[v2-sregTM] monoclinic In2GaSb3 (C2/m): computed band gap E_g = 0.0 eV
[DFT-PBEsol] rhombohedral HNiOCl (R3m), (010) slab, 8.1 Å thin film (remark: doubtful: the result may have an error that comes from the set-up or the analysis): max. atomic spin moment m_s = 1.540 Bohr magnetons
[DFT-r2SCAN] tetragonal VNi (P4/nmm), neutral vanadium vacancy, supercell size: 32 atoms, chemical potential limit: Ni-rich: formation energy E_f = 2.6 eV
[BEEF-vdW] tetragonal TaNb4Si3 (I4/mcm), (100) slab, 10.0 Å thin film (remark: doubtful: it includes the strain energy of another functional's geometry): surface energy = 2.7 J/m²
[DFT-HSE06] monoclinic TaV8Mo (C2/m): computed band gap E_g = 0.0 eV
[DFT-PBEsol] FePt2Au (R-3m), (11-20) surface, 4.1 Å film: E_vac − E_F = 5.0 eV
[WC] trigonal SrLaZn2Si2 (P-3m1) (remark: without LO-TO splitting): highest Γ-point phonon frequency = 334 1/cm
[DFT-HSE06] CaAu4Ag2 (I4/mmm), neutral Ag interstitial, 28-atom cell, from the pure elements (remark: doubtful: it includes the strain energy of another functional's geometry): formation energy E_f = 2.5 eV
[DFT-r2SCAN] LaRhSi2 (P21/m), (010) surface, 8.2 Å film: surface energy = 1.3 J/m²
[r2SCAN+SOC] rhombohedral La2RuSi (R3m), (11-20) slab, 6.3 Å thin film (remark: doubtful: it includes the strain energy of another functional's geometry): surface energy = 1.0 J/m²
[DFT-HSE06] hexagonal americium(III) chloride (P6_3/m), (0001) slab, 8.2 Å thin film (remark: doubtful: it includes the strain energy of another functional's geometry): surface energy = 0.1 J/m²
[DFT-r2SCAN] monoclinic Y2Fe2CSi2 (C2/m): a-axis length = 10.53 Å, unit cell dimension b = 3.914 Å, c lattice constant = 6.734 Å